Simulation summary

Calculations on a Cl atom occupying a C lattice site in 3C-carborundum (F-43m) (3C polytype, charge +2, spin 1/2, about Td symmetry, nucleus: Si with 4 C at 1.87 to 1.90 Å, 3.13 Å from the atom with the most spin, mean of 12 alike) with HSE (remark: the cell is far too small for this state; the isotropic part lacks core polarization) yield an eigenvalue of A(²⁹Si) closest to zero of -0.40 MHz, a ²⁹Si hyperfine parameter A2 (principal values ordered by magnitude) of -0.52 MHz and a ²⁹Si HF tensor principal value Aii (largest in magnitude) of -2.67 MHz.
With r²SCAN+rVV10 on rev-vdW-DF2 geometries, we obtain for an ordered monolayer of the thiol C2H6S (R-SH → RS* + ½ H2, R = ethyl) on bare Cu(111) (5.21 molecules per nm², 2 per cell) (remark: this kind of calculation missed its lab check; without the metal adatoms that real thiolates bind; such changes were mostly too negative) a Φ_coated − Φ_uncoated of -1.49 eV.
With ωB97M-V/C-PCM//B3LYP-D4, we obtain for the aqueous cleavage of the Ge-H bond of Ge(SiH3)F2-H (a cluster model of SiGe) by HF (3 further explicit waters, etchant at 1 mol/L, associative path) (remark: this method missed its lab check) a ΔG of the reactant complex vs. separated reactants (25 °C) of 16.4 kJ mol⁻¹, a ΔG_TS1 referenced to the separate reactants (Ge–F bond making and H transfer, T = 25 °C) of 24.7 kJ mol⁻¹, a Gibbs free energy of the intermediate (adduct) relative to the separated reactants at 25 °C of 27.1 kJ mol⁻¹, a ΔG(separated reactants → TS2) for Ge–H bond cleavage with transfer of H at 25 °C of 119.8 kJ mol⁻¹ and a Gibbs free energy of the product complex relative to the separated reactants at 25 °C of -10.3 kJ mol⁻¹.
Calculations on N on Si's site near the interface of Al2O3 on Si(001) (top interface Al2O3/Si(001), no. 1, 3.5 Å on the Si side) with r²SCAN (remark: one site in one model; includes a wider rearrangement of the stack; the same calculation in HSE06 missed its lab check) yield an energy of the +1/0 charge transition level above the valence-band maximum of silicon of 0.30 eV.
Calculations on an O atom (bonded to 3 In; to 3 In and 1 Zn without the defect; 2.49 Å from the defect) at interstitial H (charge -1; as H on metal; nearest metals Zn at 1.6 Å, In at 1.9 Å, In at 2.9 Å, Zn at 3.1 Å and In at 3.5 Å) in amorphous In-Zn mixed oxide with a molar In-to-Zn ratio of 5:1 with LAK on r²SCAN geometries (remark: such values missed their lab check; a learned potential made the glass; usually not the lowest form at this charge) yield a ¹⁷O quadrupolar coupling constant C_Q of 5.40 MHz.
Calculations on the reaction SiClI2* → SiI2* + Cl* on Si-terminated Mo3Si(110) with harmonic transition-state theory on r²SCAN+rVV10//rev-vdW-DF2 (remark: the same calculation in rev-vdW-DF2 missed its lab check on barriers) yield a decadic logarithm of the forward rate coefficient in s⁻¹ at 200 °C of 5.3, a decadic logarithm of the forward rate coefficient in s⁻¹ at 300 °C of 6.6, a decadic logarithm of the forward rate coefficient in s⁻¹ at 400 °C of 7.5 and a log10 of the site-normalized backward rate constant in s⁻¹ at unit coverages, 300 °C of 9.0.
Calculations on COH* → OH* + C* on the Al-terminated θ-CuAl2 (001) surface with RPBE//rev-vdW-DF2 yield an activation energy from the adsorbed reactant of 0.52 eV.
With LAK on r²SCAN geometries, we obtain for a low-density amorphous structure of InGaZnO4 at 4.75 grams per cubic centimetre (defects: none) (remark: such values missed their lab check; a learned potential made the glass) a mean absolute ¹⁷O quadrupolar coupling constant C_Q averaged over 8 quenched samples of 3.96 MHz, an average absolute oxygen-17 quadrupole coupling constant C_Q (smallest of 8 quenched samples) of 3.67 MHz, a highest per-sample mean magnitude of the ¹⁷O nuclear quadrupole coupling constant C_Q across 8 quenched samples of 4.12 MHz, a scatter (1σ) of the mean size of the quadrupole coupling C_Q of ¹⁷O (over 8 quenched samples) of 0.13 MHz, a mean size of the quadrupole coupling C_Q of ⁶⁷Zn (mean over 8 quenched samples) of 28.1 MHz and a mean size of the quadrupole coupling C_Q of ⁶⁷Zn (lowest of 8 quenched samples) of 24.4 MHz.
With rev-vdW-DF2, we obtain for SiH2I2* -> SiH2I* + I* on RhSi(011) with the MnP structure, Si-terminated, in the b < a < c setting (remark: this method missed its lab check; it probably has a faster way to split) an activation energy from the adsorbed reactant of 0.47 eV and a TS energy vs. gas-phase reactant of -0.30 eV.
Calculations on gaseous Ru(CH2CHCHCH2)(PhEt) (PhEt: ethylbenzene) with ωB97M-V//PBE0-D3(BJ) yield a ground-state 2S+1 of 1.
Calculations on the reaction Ta(N(CH3)2)4N* → Ta(N(CH3)2)4* + N* on N-terminated ε-TaN(10-11) with r²SCAN+rVV10//rev-vdW-DF2 (remark: this method puts whole depositions too far uphill) yield a ΔE of reaction with adsorbates at infinite separation of 0.61 eV.
Calculations on the gas-phase reaction of RhH(CO)3 with NH3 giving the oxidative-addition product RhH2(NH2)(CO)3 with transition-state theory with Eckart tunneling on r²SCAN-D4//ωB97X-D3(BJ) (remark: the same calculation in ωB97M-V missed its lab check on rates; may be far slower at low pressure) yield a log10 of the bimolecular rate constant in cm³/(molecule·s) at 100 °C (high-pressure limit) of -31.6, a log10 of the bimolecular rate constant in cm³/(molecule·s) at 200 °C (high-pressure limit) of -27.7, a log10 of the bimolecular rate constant in cm³/(molecule·s) at 300 °C (high-pressure limit) of -25.1 and a log10 of the bimolecular rate constant in cm³/(molecule·s) at 400 °C (high-pressure limit) of -23.2.